{"compound": "BiXeBr₃", "space_group": "Fd-3m, No. 227", "method": "r2SCAN+rVV10", "mean atomic volume [Å^3/atom]": 43.7}